Calculated properties

crystal, system, functional, remark, result
crystalline IrZn on amorphous Al2O3, -, r²SCAN, a learned potential made the glass, "Φm,vac (separated metal slab) 4.960 eV; rigid work of separation 1.241 J m-2"
largely disordered HfPb/a-HfO2 gate stack, -, r²SCAN, a learned potential made the glass, "Φm,vac (separated metal slab) 3.784 eV; rigid work of separation 2.345 J m-2"
amorphous SiO2/largely crystalline HfO2 with an oxide layer of 75% B and 25% Sm, -, r²SCAN with HSE06's opening, a learned potential made the glass; 4f levels left out, calculated VBM-to-CBM gap of the slab 4.989 eV
Si→Bi substitution at the MoSi2(110)/Si(111) junction interface, 1.95×10¹⁴ per cm², HSE, a lone dopant may differ; an idealized interface; the same calculation in r2SCAN failed its lab check, ΔSBH for electrons (doped − undoped) -0.16 eV
HfS2/SnSe bilayer, -, HSE06 with r²SCAN's spin-orbit shift, "unreliable, as it has next to no gap", calculated band gap of SnSe 1.510 eV; calculated band gap of HfS2 2.007 eV
AlN(000-1)/GdSi2 interface, -, r²SCAN, -, interface energy per unit area 1.16 J m-2
Fd-3m C(111) deposited on Fm-3m LaP(100), -, r²SCAN+rVV10, -, shortest distance across the interface 1.95 Å
6H-SiC(000-1)/Sn4As3 interface, -, r²SCAN with HSE06 band edges, this method failed its lab check, Schottky barrier Φn 1.89 eV; Schottky barrier Φp 1.02 eV